Crystal; Symmetry; System; Functional; Result
Sn4S5; I4/m, No. 87; +1.2% biaxial strain in the (110) plane; GGA-PBEsol; lowest optical phonon at the zone centre (negative if imaginary) 58.25 cm⁻¹
Sc2ZnIn; Fm-3m, No. 225; -; AM05; lowest optical phonon at the zone centre (negative if imaginary) 128.1 cm⁻¹
CaMg2AsBi; P3m1, No. 156; -; r²SCAN; "lowest optical phonon at the zone centre (negative if imaginary) 83.95 cm⁻¹; mean lattice thermal conductivity at 300 K 3.489 W/(m K); lattice thermal conductivity across the c axis at 300 K 3.591 W/(m K); lattice thermal conductivity along the c axis at 300 K 3.285 W/(m K); mean lattice thermal conductivity at 300 K with a single isotope of each element 3.509 W/(m K)"
HgCd3S3Se; R3m, No. 160; -; B3LYP; lowest optical phonon at the zone centre (negative if imaginary) 25.91 cm⁻¹